DFT results

Calculations on La8P2Te4SeS (C2/m) with BEEF-vdW yield a V/N of 31.0 Å3/atom. With DFT (r2SCAN), we obtain for Ca3V2O6 (R-3c) a density of states within about 0.4 eV of the Fermi energy of 0.308 states/eV per atom, a spin polarization around the Fermi energy of 97.13 % and a largest on-site spin moment of 1.994 μB. Experiment gives unstrained TlNiF3 (6H, P63/mmc) a saturation moment per atom of 0.084 μB (77 K). Calculations on cubic perovskite TlNiF3 (Pm-3m) (ε_biax = -1% in the (110) plane) with DFT (r2SCAN) yield a net magnetization of 0.00 μB per atom. Calculations on CTe2 (Pbcn) (ε_biax = -0.8% in the (001) plane) with HSE06+D3 yield a maximum first-shell bond length around carbon of 1.895 Å and an out-of-plane strain normal to (001) of 0.569 %. With r2SCAN+rVV10, we obtain for ZnGaAlS4 (I-4) (ε_biax = +2.4% in the (001) plane) an average electron effective mass of 0.26 m₀. Calculations on NaReF6 (Fm-3m) with DFT-PBEsol yield a net magnetization of 0.25 μB per atom. With DFT (r2SCAN), we obtain for ScGa2AlN4 (Pmm2) an onset of the high-absorption region (α ≥ 10/μm) of 3.981 eV, an optical reflectivity at a wavelength of 589 nm of 17.68 %, a refractive index at a wavelength of 589 nm of 2.451, a k at 589 nm of 0.000, a refractive index at a wavelength of 193 nm of 2.400 and a k at 193 nm of 1.886. Calculations on Ni12AlSb3 (P4/mmm) with SevenNet-0 (machine-learned potential) yield a V/N of 12.5 Å3/atom.